Computed values

Hg10SSeTe8 (P1), neutral Te monovacancy (site 3 of 8), 40-atom simulation cell / DFT (PBEsol) / calculated HOMO-LUMO gap: 0.000 eV
CdCrF6 (R-3), Bi at the Cd position, 1 out of 4 / PBE0 / calculated HOMO-LUMO gap: 0.000 eV / net spin magnetisation per cell: 9 μ_B / largest single-site spin moment (m_max): 2.291 μ_B